Calculations on SiHBr3 on the Si-terminated (111) surface of C54-phase TiSi2 with optB88-vdW//rev-vdW-DF2 (remark: the same calculation in rev-vdW-DF2 missed its lab check; some starts fell apart, so it may be short-lived) yield an adsorption energy, with more negative values meaning stronger binding of -0.58 eV and a formation energy (gas-phase references: HBr, SiH4, H2) of -2.94 eV. With rev-vdW-DF2, we obtain for AlH2Br adsorbed on the Al/Sc termination of Al3Sc(111) (remark: this method missed its lab check; some starts fell apart, so it may be short-lived) an adsorption energy, with more negative values meaning stronger binding of -1.75 eV and a formation energy, ΔE_form, using solid Al, HBr gas and H2 gas as references of -1.92 eV. With HSE06-D3//r²SCAN+rVV10, we obtain for AlEt3 adsorbed on fluorinated wurtzite ZnO(10-10), with 11.9 F per nm² (coverage 0.75 per nm², intact) (remark: not checked against measurements; counts from the monomer, though the vapour can be largely dimers; the surface is metastable, as it has a lower form; a bond of the surface opens) an Ead (negative values indicate attraction to the surface) of -1.80 eV. Calculations on hexafluorobutadiene adsorbed on fluorinated monoclinic HfO2(-111), with 18.3 F per nm² (coverage 0.76 per nm², intact) with ωB97M-V//r²SCAN+rVV10 (remark: not checked against measurements; the surface is metastable, as it has a lower form) yield an Ead (negative values indicate attraction to the surface) of -0.65 eV.